Formula  Space group  System  Method  Remark  Result
C7H4Br2O  P21/m  -  HSE06+D3(BJ)  -  formation energy 0.0 eV per atom
Cs4RbKP2  P-6m2  -  PET-MAD-S 1.6 (machine-learned potential)  without LO-TO splitting  highest zone-center phonon frequency 155 cm⁻¹
Pr2O2S (praseodymium oxysulfide)  P-3m1  (11-20) in-plane biaxial strain of +0.5%  MGGAC  -  net magnetic moment 0.8 μB per atom
C14H14Cl2N2O4Pt  C2/c  at 1.5 GPa  HSE06+D3  -  calculated band gap 3.3 eV
ZnMnF6  P312  -  GGA-PBEsol  -  shear modulus (Hill average) 34.67 GPa; Young's modulus (Hill average) 89.32 GPa; elastic constant C11 102.1 GPa; elastic constant C12 43.25 GPa; elastic constant C13 53.78 GPa; elastic constant C33 137.1 GPa
C16H2Br2F10N4  P-1  pressurized to 6 GPa  HISS  -  calculated band gap 2.6 eV
Pd5AuSn3  P63/mcm  -  HSE  -  formation energy -0.6 eV per atom
PdAuSn4  P4/mmm  -  HSE  doubtful: it includes the strain energy of another functional's geometry  formation energy -0.2 eV per atom
ErZrBi  P4/nmm  pressurized to 1.5 GPa  GGA-PBEsol  -  change in volume -2.220 %
WCrNi6  Pmm2  ε_[010] = +2%, uniaxial  vdW-DF2  -  density of states within about 0.4 eV of the Fermi level 0.966 states/eV per atom; largest spin moment on one atom 1.412 μB
U2N2Se  P-3m1  -  HSE03  -  calculated band gap 0.0 eV
Ba3SrFe2S9  P3m1  -  WC  not the ground state  net magnetic moment 0.0 μB per atom